Calculated properties

Task: estimate the r²SCAN result for ordered Cs0.5Rb0.5Cu3Se2 (space group #8) (remark: doubtful).
Answer: hole effective mass (harmonic mean over directions) 0.368 m_e

Task: estimate the r²SCAN result for CdTeO4 (space group #31) (remark: doubtful).
Answer: hole effective mass (harmonic mean over directions) 2.114 m_e

Q: What does r²SCAN give for Y2Si2O7 (space group P21/m) (+1% biaxial strain in the (010) plane) (remark: doubtful)?
A: The hole effective mass (harmonic mean over directions) is 4.804 m_e.

Q: What does GGA-PBEsol give for YSc2In2N5 (space group R3m) (+1.5% uniaxial strain along [0001])?
A: The hole effective mass (harmonic mean over directions) is 0.413 m_e, the ΔE vs. the undeformed cell is 2.678 meV/atom and the longitudinal stress in uniaxial tension (+) or compression (−) is 4.833 GPa.

Q: What does r²SCAN+D3(BJ) give for GeAsSe (space group Pnna) (remark: doubtful)?
A: The hole effective mass (harmonic mean over directions) is 0.764 m_e.

Task: estimate the HISS result for C2H5N3O3 (space group #9) (remark: doubtful).
Answer: hole effective mass (harmonic mean over directions) 3.321 m_e

Task: estimate the GGA-PBEsol result for V4Co5Sb5 (space group I-4) (+1% biaxial strain in the (100) plane) (remark: doubtful).
Answer: hole effective mass (harmonic mean over directions) 1.639 m_e

Q: What does r²SCAN give for C10H8Br2Cl2As2Pt (space group P-1) (remark: doubtful)?
A: The hole effective mass (harmonic mean over directions) is 1.696 m_e.